Computed values

Crystal; Space group; System; Method; Remark; Result
β-Ga2O3; C2/m; Te on O's site, charge +1, spin 1/2, on the O site with 3 Ga at a mean 1.91 Å, about Cs symmetry, nucleus: O with 3 Ga at 1.87 to 1.97 Å, 2.74 Å from the atom with the most spin, mean of 2 alike; HSE06; this charge is never the stable one; "isotropic ¹⁷O hyperfine coupling a -51.8 MHz; axial ¹⁷O hyperfine coupling b (A∥ = a + 2b) -15.6 MHz; quadrupole coupling eQVzz/h of ¹⁷O 4.92 MHz; field-gradient asymmetry η 0.47; net spin on the atom (in its Voronoi cell) 0.099 electrons; net s spin on the atom (in its PAW sphere) 0.006 electrons"
α-alumina; R-3c; Ir_Al, charge -1, spin 1/2, about C1 symmetry, nucleus: O with 4 Al at 1.85 to 2.01 Å, 4.75 Å from the atom with the most spin; DD-PBE0 on HSE06 geometries; -; "isotropic ¹⁷O hyperfine coupling a -5.21 MHz; axial ¹⁷O hyperfine coupling b (A∥ = a + 2b) -0.96 MHz; quadrupole coupling eQVzz/h of ¹⁷O 3.31 MHz; net spin on the atom (in its Voronoi cell) 0.006 electrons"
monoclinic ZrO2; P21/c; Mg on Zr's site next to Nb on Zr's site, charge -2, spin 1/2, about C1 symmetry, nucleus: O with 3 Zr at 2.13 to 2.27 Å and 1 Nb at 2.19 Å, 2.19 Å from the atom with the most spin; r²SCAN on HSE06 geometries; in a test radical the isotropic part was over 25% off the all-electron value; "isotropic ¹⁷O hyperfine coupling a -2.15 MHz; axial ¹⁷O hyperfine coupling b (A∥ = a + 2b) -3.00 MHz"
α-quartz SiO2; P3221; Al on Si's site next to Ga on Si's site, charge -1, spin 1/2, about C1 symmetry, nucleus: O with 1 Si at 1.58 Å and 1 Al at 1.71 Å, 2.71 Å from the atom with the most spin; DD-PBE0 on HSE06 geometries; -; "isotropic ¹⁷O hyperfine coupling a -8.36 MHz; axial ¹⁷O hyperfine coupling b (A∥ = a + 2b) -4.08 MHz; quadrupole coupling eQVzz/h of ¹⁷O -3.68 MHz; net spin on the atom (in its Voronoi cell) 0.020 electrons"
tetragonal strontium titanate; -; Ru_Ti, charge +1, spin 3/2, about C1 symmetry, nucleus: O with 1 Ru at 1.90 Å, 1 Ti at 2.09 Å and 2 Sr at 2.72 Å, 1.9 Å from the atom with the most spin; DD-PBE0 on HSE06 geometries; some of the distortion may be the host's own; "isotropic ¹⁷O hyperfine coupling a -3.42 MHz; axial ¹⁷O hyperfine coupling b (A∥ = a + 2b) 5.36 MHz; quadrupole coupling eQVzz/h of ¹⁷O -4.28 MHz; net spin on the atom (in its Voronoi cell) 0.183 electrons"
ferroelectric orthorhombic hafnium oxide; -; (V_O + Ti_Hf) complex, charge +1, spin 1/2, on the O site with 4 Hf at a mean 2.18 Å, about C1 symmetry, nucleus: O with 2 Hf at 2.03 to 2.09 Å and 1 Ti at 2.04 Å, 2.04 Å from the atom with the most spin; DD-PBE0 on HSE06 geometries; the electron may be partly the host's own; "isotropic ¹⁷O hyperfine coupling a 2.05 MHz; axial ¹⁷O hyperfine coupling b (A∥ = a + 2b) -2.28 MHz; quadrupole coupling eQVzz/h of ¹⁷O 1.46 MHz; net spin on the atom (in its Voronoi cell) 0.015 electrons"
rutile TiO2; P42/mnm; Hg on Ti's site, charge -1, spin 1/2, about Ci symmetry, nucleus: O with 3 Ti at 1.93 to 1.99 Å, 4.59 Å from the atom with the most spin, mean of 4 alike; HSE06; this charge is never the stable one; "isotropic ¹⁷O hyperfine coupling a -1.95 MHz; axial ¹⁷O hyperfine coupling b (A∥ = a + 2b) -2.09 MHz; quadrupole coupling eQVzz/h of ¹⁷O 1.77 MHz; field-gradient asymmetry η 0.72; net spin on the atom (in its Voronoi cell) 0.012 electrons; net p spin on the atom (in its PAW sphere) 0.011 electrons"
HfSiO4; I41/amd; Ge on Hf's site, charge +1, spin 1/2, about C1 symmetry, nucleus: O with 1 Si at 1.61 Å and 2 Hf at 2.11 to 2.24 Å, 2.61 Å from the atom with the most spin; HSE06; -; "isotropic ¹⁷O hyperfine coupling a -2.64 MHz; axial ¹⁷O hyperfine coupling b (A∥ = a + 2b) -7.85 MHz; quadrupole coupling eQVzz/h of ¹⁷O -2.31 MHz; field-gradient asymmetry η 0.73; net spin on the atom (in its Voronoi cell) 0.042 electrons; net s spin on the atom (in its PAW sphere) 0.001 electrons"
B1 magnesium oxide; -; Co_Mg, charge 0, spin 3/2, about D2h symmetry, nucleus: O with 5 Mg at 2.09 to 2.10 Å and 1 Co at 2.12 Å, 2.12 Å from the atom with the most spin, mean of 2 alike; r²SCAN on HSE06 geometries; in a test radical the isotropic part was over 25% off the all-electron value; "isotropic ¹⁷O hyperfine coupling a -13.2 MHz; axial ¹⁷O hyperfine coupling b (A∥ = a + 2b) -2.84 MHz"
bixbyite indium oxide; Ia-3; N_O, charge +2, spin 1/2, about C1 symmetry, nucleus: O with 4 In at 2.16 to 2.23 Å, 2.71 Å from the atom with the most spin; PBEsol on HSE06 geometries; -; "isotropic ¹⁷O hyperfine coupling a -13.3 MHz; axial ¹⁷O hyperfine coupling b (A∥ = a + 2b) -9.48 MHz; quadrupole coupling eQVzz/h of ¹⁷O 1.54 MHz; net spin on the atom (in its Voronoi cell) 0.058 electrons"
alpha-quartz germanium dioxide; -; (N_O + Al_Ge) complex, charge 0, spin 1, about C1 symmetry, nucleus: O with 2 Ge at 1.73 to 1.74 Å, 2.68 Å from the atom with the most spin; r²SCAN on HSE06 geometries; in a test radical the isotropic part was over 25% off the all-electron value; "isotropic ¹⁷O hyperfine coupling a -9.39 MHz; axial ¹⁷O hyperfine coupling b (A∥ = a + 2b) -2.65 MHz"
rutile tin dioxide; -; W_Sn, charge +1, spin 1/2, about D2h symmetry, nucleus: O with 1 W at 1.95 Å and 2 Sn at 2.15 Å, 1.95 Å from the atom with the most spin, mean of 2 alike; PBEsol on HSE06 geometries; sensitive to the k-mesh; "isotropic ¹⁷O hyperfine coupling a 0.80 MHz; axial ¹⁷O hyperfine coupling b (A∥ = a + 2b) 1.23 MHz; quadrupole coupling eQVzz/h of ¹⁷O 3.71 MHz; net spin on the atom (in its Voronoi cell) -0.002 electrons"
ordered Hf0.5Zr0.5O2; Pc; (Ti_Hf + F_O) complex, polar orthorhombic phase, Hf and Zr in alternate (001) planes, charge +2, spin 1/2, on the O site with 1 Hf and 2 Zr at a mean 2.11 Å, about C1 symmetry, nucleus: O with 2 Hf at 2.02 to 2.20 Å and 1 Zr at 2.15 Å, 4.99 Å from the atom with the most spin; PBEsol on HSE06 geometries; -; "isotropic ¹⁷O hyperfine coupling a -2.44 MHz; axial ¹⁷O hyperfine coupling b (A∥ = a + 2b) -4.73 MHz; quadrupole coupling eQVzz/h of ¹⁷O 1.44 MHz; net spin on the atom (in its Voronoi cell) 0.029 electrons"
cubic Y2O3; Ia-3; Hf on Y's site next to interstitial H, charge -1, spin 1/2, on the Y site with 6 O at a mean 2.28 Å, about C1 symmetry, nucleus: O with 4 Y at 2.22 to 2.29 Å, 4.46 Å from the atom with the most spin; r²SCAN on HSE06 geometries; in a test radical the isotropic part was over 25% off the all-electron value; "isotropic ¹⁷O hyperfine coupling a -16.5 MHz; axial ¹⁷O hyperfine coupling b (A∥ = a + 2b) -3.83 MHz"
wurtzite zinc oxide; P63mc; Pb_Zn, charge +1, spin 1/2, about C3v symmetry, nucleus: O with 3 Zn at 2.00 to 2.01 Å and 1 Pb at 2.19 Å, 2.19 Å from the atom with the most spin, mean of 4 alike; HSE06; -; "isotropic ¹⁷O hyperfine coupling a -87.0 MHz; axial ¹⁷O hyperfine coupling b (A∥ = a + 2b) -27.7 MHz; quadrupole coupling eQVzz/h of ¹⁷O -2.06 MHz; field-gradient asymmetry η 0.09; net spin on the atom (in its Voronoi cell) 0.164 electrons; net s spin on the atom (in its PAW sphere) 0.011 electrons"